## H-passivated Si(001)-2×1, band of the wag of SiH2 bonded to two Si (one mode per cell) at the reacting site before the step H* + H* → H2(g) (with both atoms from the first of two neighbouring top atoms that aren't dimerised (SiH-H and GeH-H); each site atom also has an outer H), cell area 2.4 nm²
PBEsol results
remark: not checked against measurements; rough, from few k-points
in-plane infrared intensity I_x + I_y per cell: 930 km/mol